Calculated properties

InAsSe3 (space group P21/m), (001) facet by r2SCAN+rVV10 -> ionisation energy 5.81 eV
Zn2SiSe4 (space group I-42m), (101) facet by r2SCAN -> ionisation energy 6.04 eV
lead hafnate (PbHfO3) (space group R-3), (0001) facet by r2SCAN -> ionisation energy 5.03 eV
Mg12Ni5Ti2O21 (space group C2), (102) facet by r2SCAN -> ionisation energy 4.62 eV